Computed values

* Ag8In3 [C2/m]: HSE06 (remark: doubtful: it includes the strain energy of another functional's geometry) formation energy -0.07 eV per atom
* Cs$_5$AuAs$_2$ [R-3m]: HSE06 formation energy -0.43 eV per atom
* Ni$_2$PtAg$_5$ [Cmmm]: SevenNet-l3i5 (machine-learned potential) formation energy 0.16 eV per atom
* Sr$_2$Ga$_3$ [Cmcm]: SG4 formation energy -0.45 eV per atom
* Mg3ZnSi4N8 [P1]: SevenNet-0 (machine-learned potential) formation energy -1.13 eV per atom
* Hf2ZrTaSe8 [Pm]: vdW-DF-cx (remark: doubtful: it includes the strain energy of another functional's geometry) formation energy -1.24 eV per atom
* Hf2Mn3Fe [P63/mmc]: PBEsol formation energy -0.31 eV per atom
* monoclinic ordered Cs₀.₅Rb₀.₅SbS₂ [#5]: vdW-DF-C09 (remark: doubtful: it includes the strain energy of another functional's geometry) formation energy -0.90 eV per atom